Simulation summary

Q: What does PBEsol ΔSCF on r2SCAN+rVV10 geometries give for a Cl atom (bonded to 3 Ru of the surface; one of 2 alike) of reacted InCl3 (split into ClIn (on Ru) and 2 × Cl (on Ru)) on bare (0001)-oriented ruthenium surface (coverage 0.99 per nm²) (remark: its lab check passed, but had no case like this; other products may be lower)?
A: The core-level Cl 2p3/2 binding energy (from the Fermi level, calibrated to one measured line) is 198.97 eV.

Task: estimate the r2SCAN ΔSCF on r2SCAN+rVV10 geometries result for a Cl atom (bonded to Mo; one of 4 alike) of intact adsorbed MoOCl4 on SiO2(0001) (α-quartz, 9.7 geminal silanols/nm²) (coverage 0.70 per nm²) (remark: its lab check passed, but had no case like this).
Answer: core-level Cl 2p3/2 binding energy (from the vacuum level of the adsorbate-free surface, calibrated to one measured line) 204.92 eV